Simulation summary

orthorhombic TiSiO4 (titanium orthosilicate) (Pnc2, #30) / DFT (r2SCAN) / cell volume per atom: 8.9 A^3/atom